Computed values

Crystal & Space group & System & Method & Sc displacement from the ideal lattice site [angstrom] \\
\hline
4H-SiC & P63mc & Sc on C's site, 4H polytype, hexagonal (h) C site, charge +1, Sc relaxed off the site, like an interstitial beside a vacancy & r2SCAN meta-GGA & 1.48 \\